Calculated properties

crystal & case & functional & remark & full width at half maximum of the emission band at 0 K for hole capture at charge 0 [eV] \\
\hline
monoclinic HfO$_{2}$ & F–H complex (F$_\text{O}$–H$_\text{i}$), 3-fold Hf-coordinated O site, mean distance 2.08 Å, total magnetic moment 1 μB for q = +1 and 0 μB for q = 0, metastable configuration for q = 0 & DD-r²SCAN & one charge is never the lowest (negative U); a lower electronic state was found; the host also self-traps holes; such values missed their lab check & 0.49 \\